r2SCAN on r2SCAN+rVV10 geometries predicts that a surface Cu atom (bonded to 9 Cu, and to Sn of the adsorbate; level with the adsorbate-free surface's top heavy atom; one of 3 alike) beside reacted Sn(NMe2)4 (split into C6H18N3Sn (on Cu) and C2H6N (on Cu)) on bare (111)-oriented copper surface (surface concentration Γ = 0.67 nm⁻²) (remark: other products may be lower) has a Q_Bader of Cu (ground state) of -0.08 e, an atoms-in-molecules (AIM) charge on Cu with the core vacancy present and its charge counted of 0.42 e and a peak-to-peak variation of the initial-state copper 2p3/2 shift among like atoms of 0.26 eV.